| Formula | System | Method | Computed band gap [eV] |
|---|---|---|---|
| Hf3S4Se2 | 2D sheet, uniaxial strain of -1% in the sheet plane, transverse to the shortest primitive vector | PBE0@PBE | 2.42 |